Ba₄BiAsBr₂ [P2/m, #10] was studied in r²SCAN+rVV10, where its nearest-neighbour bond length d(Ba–As) equals 3.27 Å, its nearest-neighbour bond length d(Ba–Bi) equals 3.40 Å and its nearest-neighbour bond length d(Ba–Br) equals 3.47 Å.
RbK₂UCl₆ [R3, #146] was studied in r²SCAN+U, where its nearest-neighbour bond length d(U–Cl) equals 2.78 Å, its nearest-neighbour bond length d(K–Cl) equals 3.08 Å and its nearest-neighbour bond length d(Rb–Cl) equals 3.21 Å.
Within r2SCAN meta-GGA, ScRu₂In [Fm3̄m, #225] is found to have a nearest-neighbour bond length d(Ru–In) of 2.77 Å and a nearest-neighbour bond length d(Sc–Ru) of 2.77 Å.
Within r2SCAN meta-GGA, Sr2Pd4Al3 [Cmce] is found to have a nearest-neighbour bond length d(Pd–Al) of 2.55 Å and a nearest-neighbour bond length d(Sr–Pd) of 3.02 Å.
ScTiNiIr [F-43m] was studied in r2SCAN meta-GGA, where its nearest-neighbour bond length d(Sc–Ir) equals 2.70 Å, its nearest-neighbour bond length d(Sc–Ni) equals 2.70 Å and its nearest-neighbour bond length d(Ti–Ni) equals 2.70 Å.
Within r²SCAN+rVV10, LaSbS₂Br₂ [P2₁/c, #14] is found to have a nearest-neighbour bond length d(Sb–S) of 2.41 Å, a nearest-neighbour bond length d(La–S) of 2.93 Å and a nearest-neighbour bond length d(La–Br) of 3.09 Å.
Within r²SCAN+rVV10, PbSe₂ [Pnnm, #58] is found to have a smallest selenium–selenium separation d_min of 2.37 Å and a nearest-neighbour bond length d(Pb–Se) of 3.04 Å.
C₆H₁₃InO₃ [P1, #1] was studied in r²SCAN+rVV10, where its nearest-neighbour bond length d(H–C) equals 1.09 Å, its nearest-neighbour bond length d(C–O) equals 1.22 Å and its nearest-neighbour bond length d(In–C) equals 2.15 Å.
Within r2SCAN meta-GGA, Mn2CoNi2PtAl2 [P-4m2] is found to have a nearest-neighbour bond length d(Mn–Co) of 2.48 Å, a nearest-neighbour bond length d(Mn–Ni) of 2.48 Å, a nearest-neighbour bond length d(Co–Al) of 2.50 Å, a nearest-neighbour bond length d(Ni–Al) of 2.50 Å and a nearest-neighbour bond length d(Pt–Al) of 2.58 Å.
Within r2SCAN meta-GGA, Y₅Ir₄Si₁₄ [P2₁/c, #14] is found to have a nearest-neighbour bond length d(Ir–Si) of 2.32 Å, a smallest silicon–silicon separation d_min of 2.39 Å and a nearest-neighbour bond length d(Y–Si) of 2.95 Å.
Mg₃MnBr₈ [R3̄m, #166] was studied in r²SCAN+U+rVV10, where its nearest-neighbour bond length d(Mg–Br) equals 2.67 Å and its nearest-neighbour bond length d(Mn–Br) equals 2.69 Å.
LaCo₂Al₉ [P6/mmm, #191] was studied in r2SCAN meta-GGA, where its nearest-neighbour bond length d(Co–Al) equals 2.25 Å and its nearest-neighbour bond length d(La–Al) equals 3.48 Å.
Within r²SCAN+rVV10, Ag(O₂)₂F [C2/m, #12] is found to have a smallest oxygen–oxygen separation d_min of 1.21 Å and a nearest-neighbour bond length d(Ag–F) of 2.06 Å.
La₂Zn₃GaGe₄ [P4̄m2, #115] was studied in r2SCAN meta-GGA, where its nearest-neighbour bond length d(Zn–Ge) equals 2.45 Å, its nearest-neighbour bond length d(Ga–Ge) equals 2.59 Å and its nearest-neighbour bond length d(La–Ge) equals 3.28 Å.
6H-CdI₂ [P3̄m1, #164] was studied in r²SCAN+rVV10, where its nearest-neighbour bond length d(Cd–I) equals 2.99 Å.
Within r2SCAN meta-GGA, BaGaNpO₆ [P312, #149] is found to have a nearest-neighbour bond length d(Ga–O) of 2.00 Å, a nearest-neighbour bond length d(Np–O) of 2.02 Å and a nearest-neighbour bond length d(Ba–O) of 2.70 Å.